Calculated properties

[r2SCAN+SOC] Au3GaLa2Zn4 [P-4m2, tetragonal], neutral gold vacancy defect (4-fold site), pure-element reservoirs, 30-atom supercell (remark: doubtful: it includes the strain energy of another functional's geometry): formation energy E_f = 1.38 eV